First-principles data

crystal & symmetry & system & theory & remark & result & measured \\
\hline
hexagonal Ag4AlIn3 & P-6m2 & - & PBE & doubtful & excess enthalpy over a mechanical mixture of P-6m2 AgAl and P-6m2 AgIn 22.31 meV/atom & - \\
lanthanum monoantimonide & - & (001)-cut slab, film thickness ~13 Å & PBE & - & vacuum work function 3.77 eV & - \\
rhombohedral BaClPSn & R3m & 2D sheet, layer count 1 & optB88-vdW & - & calculated VBM–CBM gap 1.23 eV & - \\
AgReO4 & I41/a & (001) surface, 14.5 Å film & r2SCAN & - & valence band maximum below the vacuum level 7.37 eV & - \\
TiS & - & (10-10) film, about 8 Å thick, with Se for the outermost S & PBE & - & density of states N(E) averaged over approximately EF ± 0.2 eV 0.913 states/eV per atom; near-EF spin polarization 18.53 %; maximum site-projected spin moment 0.496 Bohr magnetons & - \\
tetragonal CrNbP2W2 & P4mm & Mn at the Nb position, 1 of 4 replaced & PET-OMat-S (machine-learned potential) & - & substitution energy 0.86 eV & - \\
trigonal Al2Cu (10-10) & P-3m1 & 10.0 Å thick & PBEsol & - & density of states N(E) averaged over approximately EF ± 0.2 eV 0.355 states/eV per atom & - \\
Ge4P2BrCl & - & sheet & PBE & doubtful & valence band maximum below the vacuum level 5.35 eV & - \\
WMoO6 & Pc & Cl substituting for O (site 3 of 6), 4.17% Cl & PBE & - & length of lattice vector a 7.939 angstrom; b lattice parameter 5.369 angstrom; unit-cell parameter c 5.432 angstrom; average distance from the dopant site to its 2 nearest neighbors 2.466 angstrom; ΔV_atom/V_atom 0.976 % & - \\
rocksalt silver monochloride & - & - & PW91 & - & calculated VBM–CBM gap 0.88 eV & band gap = 3.28 eV \\
orthorhombic Ni3PtSi4 & Amm2 & neutral missing Ni atom (11-fold site), 32 atoms per supercell & PBEsol & - & mean radial displacement of the defect's first coordination shell (positive outward) -0.034 angstrom; greatest distance moved by any host atom 0.099 angstrom & - \\
Ga2AlPAs2 & Imm2 & neutral Ga-on-Al antisite, 30-atom cell & PBEsol+D3 & - & calculated largest Eg near the Fermi energy 1.237 eV; calculated E_LUMO − E_HOMO 1.237 eV & - \\